Simulation summary

the gas-phase dissociation SnCl2(C2H4) → SnCl(C2H4) + Cl | ωB97M-V//ωB97X-D3(BJ) (remark: not checked against measurements) | bond dissociation energy at 0 K: 3.79 eV
dissociation of gaseous MoBr(CO)4 into MoBr(CO)3 and CO | r2SCAN-D4//ωB97X-D3(BJ) (remark: not checked against measurements) | bond dissociation energy at 0 K: 1.21 eV
the gas-phase dissociation ReO3Cl → ReO3 + Cl | CCSD(T)//ωB97X-D3(BJ) (remark: not checked against measurements; some of this molecule's thresholds have a large triples correction) | bond dissociation energy at 0 K: 4.15 eV
the gas-phase dissociation Sn(NEtMe)2 → Sn(NEtMe) + NEtMe | B2GP-PLYP-D3(BJ)//ωB97X-D3(BJ) (remark: not checked against measurements) | bond dissociation energy at 0 K: 2.60 eV